First-principles data

r²SCAN predicts that Co3CrSe4 (space group P-43m) has a mean Bader basin volume (Co) of 13.7 Å³, a mean Bader basin volume (Cr) of 11.5 Å³ and a mean Bader basin volume (Se) of 28.6 Å³.